crystal, space group, case, theory, remark, result, experiment
CoNiCu2, "P3m1, No. 156", "point defect Pd_Co, 25% Pd", DFT-LDA, -, density of states within about 0.4 eV of the Fermi level 0.902 states/eV per atom; spin polarisation near the Fermi level -51.92 %; net spin moment of the cell 6.601 μB; largest spin moment on one atom 1.512 μB, -
Mg2Cd3S5 (11-20), "R-3m, No. 166", 7.5 Å film, HSE06 hybrid DFT, -, ionization potential 5.75 eV, -
ZnSe, -, "point defect P_Zn, 1 in 16", HSE06 hybrid DFT, -, calculated widest gap near the Fermi level 1.716 eV; calculated gap between filled and empty levels 0.000 eV; net spin moment of the cell 1 μB; largest spin moment on one atom 0.289 μB, "undoped ZnSe (zincblende, F-43m): band gap = 2.7 eV (298 K)"
Co2AuSi4, "R-3m, No. 166", "point defect Cd_Au, 1 in 4", rev-vdW-DF2, doubtful: it includes the strain energy of another functional's geometry, substitution energy 0.44 eV, -
L21 ScPd2Ga, -, -, HSE06 hybrid DFT, -, density of states within about 0.2 eV of the Fermi level 0.386 states/eV per atom; mean Fermi velocity 8.001 10⁵ m/s, -
Zr2VSe6, -, "neutral antisite vanadium on the Zr sublattice in a sheet, 36-atom cell", DFT (PBEsol), -, density of states within about 0.4 eV of the Fermi level 0.460 states/eV per atom; spin polarisation near the Fermi level 63.64 %; net spin moment of the cell 5.446 μB; largest spin moment on one atom 1.155 μB, -
MgInAlO4, "Cm, No. 8", "neutral point defect O_i, 28-atom cell, from the pure elements", MS0, doubtful: it includes the strain energy of another functional's geometry, formation energy 1.15 eV, -
LaZnSi, "I-4m2, No. 119", -, r2SCAN meta-GGA, -, density of states within about 0.4 eV of the Fermi level 0.510 states/eV per atom, -
FrSnAs, "P63mc, No. 186", -, DFT (PBEsol), -, formation energy -0.34 eV per atom, -
MgTa3B8, P6/mmm, -, OFR2, -, density of states within about 0.4 eV of the Fermi level 0.236 states/eV per atom, -
HgZn2SSe2, "Pm, No. 6", "neutral point defect O_i, 24-atom cell, from the pure elements", r2SCAN meta-GGA, -, formation energy 0.01 eV, -
Ga2SeS, P2/m, "sheet, 1 layer", GW (G0W0@PBEsol), -, calculated band gap 3.73 eV, -
Ti5Ni3, P4/mmm, "(110) surface, 8.4 Å film", r2SCAN meta-GGA, -, work function 3.97 eV, -
Ga5Al3As2Sb6, "Pm, No. 6", -, r2SCAN meta-GGA, -, lattice constant a 7.353 Å; lattice constant b 4.260 Å; lattice constant c 14.02 Å, -
TaMoS3Te, "P2/m, No. 10", "point defect Sb_Mo, 1 in 4", rVV10, -, density of states within about 0.4 eV of the Fermi level 0.506 states/eV per atom, -
MgNi6P4, "P-6m2, No. 187", -, HSE06 hybrid DFT, -, calculated band gap 0.00 eV, -